Computed values

compound & case & theory & remark & average bond length around Si [Å] & shortest distance from Si to an atom in its first coordination shell [Å] & maximum nearest-neighbor (NN) distance d$_{max}$ of Si [Å] & magnitude of the Si off-centring from the lattice site [Å] & average first-shell distance around the replaced atom in the undoped lattice [Å] \\
\hline
hexagonal GaN (P63mc) with Si substituting for 6.25% of the N atoms (2.7×10²¹ cm⁻³) & periodic doping, neutral charge state, lattice vectors held at pristine r2SCAN values, 3m symmetry at the dopant & DFT (r2SCAN) & not checked against measurements & 2.187 & 2.183 & 2.188 & 0.12 & 1.948 \\
InGaZnO$_{4}$:Si (R3m, 11.1% substitution on the Ga site, [Si] = 1.4×10²¹ cm⁻³) & crystal with Ga and Zn in separate layers, periodic array of neutral dopants, at the undoped r2SCAN lattice, site symmetry m & DFT (r2SCAN) & not checked against measurements; the cell's shape limits the site symmetry & 1.756 & 1.713 & 1.835 & 0.03 & 1.932 \\